Calculated properties

optPBE-vdW predicts that BaZn2SiSn [I4mm] (at the lattice parameters of BaZn2AlSn) has a calculated bandgap energy of 0.00 eV. vdW-DF2 gives PbGeS2Se2 [C2/m] a minimum optical phonon frequency ω_min at the Γ point (imaginary modes negative) of -162.3 cm-1. PBEsol+SOC predicts that LaGdLu2Co4Si4 [Imm2] has a density of states within about 0.4 eV of the Fermi energy of 0.819 states/eV per atom, a largest single-site spin moment (m_max) of 6.789 μB, a magnitude of the largest atomic orbital magnetic moment of 0.038 μB and a ΔE_mix vs. Imma LaLuCo2Si2 and Imma GdLuCo2Si2 of 6.569 meV per atom. PBEsol gives In2Al2N3As [Cmm2] (under 3 GPa pressure) a volume of 15.0 A^3/atom.